Simulation summary

We ran RPBE + a Boltzmann size-effect model on TiRuP [P-62m] ((10-11) top surface, current in that plane and perpendicular to [-12-10], single crystal with fully diffuse surfaces) (remark: not checked against measurements; its bulk resistivity comes from a calculation that missed its lab check; the phonons aren't converged; the lattice has imaginary phonons at 295 K in one or more functionals; the mean free path is too short for Boltzmann transport to be reliable) and found that its square-wire resistivity at 295 K and 5 nm linewidth is 658 μΩ·cm, its square-wire resistivity at 295 K and 10 nm linewidth is 634 μΩ·cm and its square-wire resistivity at 295 K and 20 nm linewidth is 622 μΩ·cm.